We ran PBEsol on B substituting for Si at the Σ3 (112)[1-10] symmetric tilt grain boundary in fluorite CoSi2 (0.96 solute atoms per nm²) (remark: not checked against measurements) and found that its segregation energy at the most favourable site relative to the corresponding bulk CoSi2 site, negative if bound is -0.92 eV.